Calculated properties

Within r2SCAN meta-GGA, an O atom (neighbours Zn at 1.98 Å (which has 4 O), In at 2.05 Å (4 O), In at 2.11 Å (5 O); 2.74 Å from the defect) at an O vacancy (charge +1; the missing O was bonded to 1 In and 2 Ga; nearest metals Ga at 1.7 Å, In at 1.8 Å, Ga at 2.5 Å, Zn at 3.4 Å and In at 3.4 Å) in low-density amorphous InGaZnO4 (5.53 g/cm³) (remark: not checked against measurements; a learned potential made the glass; this form is never the stable one in HSE06) is found to have an isotropic ¹⁷O hyperfine coupling of -42.7 MHz, a principal ¹⁷O hyperfine value (smallest in size) of -25.4 MHz, a principal ¹⁷O hyperfine value (middle in size) of -25.7 MHz and a principal ¹⁷O hyperfine value (largest in size) of -77.0 MHz.